* Fe6NiPt in P4/mmm, #123: PET-OMat-S (machine-learned potential) (remark: doubtful: it relaxed to a cell whose proportions differ from the given one's by over 8%) volume 12 Å³ per atom
* Be6Ge2Ni7 in Fd-3m, #227: PBE lattice constant a 10.67 Å
* Fe3Li3O8Pd in R-3m, #166: PBEsol volume 10 Å³ per atom
* zinc germanium nitride (ZnGeN2) in R3m, #160, in the unit cell of ZnSiN2: PBEsol elastic constant C44 65.04 GPa
* ordered Ta0.5Nb0.5As in Imm2, #44, under biaxial strain of +2.4% in the (100) plane, other dimensions fixed: r2SCAN mean distance to the nearest neighbour 2.661 Å, shortest distance from As to its first shell of neighbours 2.658 Å, longest distance from As to its first shell of neighbours 2.665 Å
* CuInSe2 in P3m1: PBE formation energy -0.4 eV per atom; vs experimental value: CuInSe2 (I-42d): formation enthalpy -200 kJ/mol, or -0.52 eV/atom
* MoW3S8 in R3m, -2.25% biaxial strain in the (0001) plane, other dimensions held: PBE+D3(BJ) static dielectric constant 12
* InN4Sc2Y in P4/mmm, #123: SevenNet-0 (machine-learned potential) formation energy -1.3 eV per atom
* Ag2Cu3NiSn2 in Pm, -3.6% biaxial strain in the (001) plane, other dimensions held: PBE density of states within about 0.2 eV of the Fermi level 0.317 states/eV per atom, energy relative to the unstrained cell 34.32 meV/atom, mean in-plane stress, positive in tension -10.37 GPa
* B1 indium(III) nitride, uniaxial strain ∥ [001]: +1.6%: PBEsol energy relative to the unstrained cell 2.228 meV/atom, uniaxial stress, positive in tension 3.434 GPa
* C2TaV in P-6m2, #187, at p = 3 GPa: r2SCAN+rVV10 volume 10 Å³ per atom
* γ-silicon nitride: PBEsol static dielectric constant 12; vs experimental value: Si3N4 (amorphous): static permittivity 7.5
* CdHgSTe in R3m, #160, -0.75% equibiaxial strain in (10-10): PBEsol lattice constant a 4.378 Å, lattice constant c 21.30 Å, density 6.713 g/cm³, mean distance to the nearest neighbour 2.606 Å, shortest distance from Te to its first shell of neighbours 2.754 Å, longest distance from Te to its first shell of neighbours 2.802 Å
* YInGa2O6 in R3: SevenNet-l3i5 (machine-learned potential) shear modulus (Hill average) 60.59 GPa, Young's modulus (Hill average) 162.0 GPa, elastic constant C11 273.6 GPa, elastic constant C12 144.9 GPa, elastic constant C13 105.6 GPa, elastic constant C33 240.5 GPa
* PtPd2Co3Si3 in Amm2: optB88-vdW (remark: doubtful: it includes the strain energy of another functional's geometry) formation energy -0.4 eV per atom
* AgInCl4 in C2/m, -0.75% biaxial strain in the (100) plane: PBE+D3(BJ) lattice constant a 11.90 Å, lattice constant b 3.790 Å, lattice constant c 6.763 Å, density 4.060 g/cm³, mean distance to the nearest neighbour 2.559 Å, shortest distance from In to its first shell of neighbours 2.475 Å